Computed values

- La2GeN (space group #63): r²SCAN states at the Fermi level per eV per atom of its element (La 5d) 0.80, states at the Fermi level per eV per atom of its element (La 4f) 0.055, states at the Fermi level per eV per atom of its element (Ge 4s) 0.006, states at the Fermi level per eV per atom of its element (Ge 4p) 0.14, states at the Fermi level per eV per atom of its element (N 2p) 0.039
- NSe2 (space group #1): r2SCAN+rVV10 electrons per atom (filled shells, N 2p) 3.0, band centre from the valence band top (filled shells, N 2p) -6.63 eV, electrons per atom (filled shells, Se 4p) 3.9, band centre from the valence band top (filled shells, Se 4p) -2.98 eV
- Na2ZnTi3O8 (space group R3m): r2SCAN+SOC valence spin splitting 0.00 meV, conduction spin splitting 0.00 meV
- Sr3ZnSn3 (space group #12): r²SCAN elastic constant (C44) 32.2 GPa, elastic constant (C55) 26.5 GPa, elastic constant (C66) 21.9 GPa, elastic constant (C15) 0.8 GPa, elastic constant (C25) 1.6 GPa, elastic constant (C35) -1.2 GPa